Simulation summary

Q: What does HSE06 give for Er on Zn's site in ZnInGaO4 (space group R3m) (ordered model, charge +1) (remark: its small supercell probably lowers the symmetry)?
A: The on-site force constant of Er (softest direction) is 20.9 eV/Å², the on-site force constant of Er (intermediate direction) is 21.0 eV/Å² and the on-site force constant of Er (stiffest direction) is 22.1 eV/Å².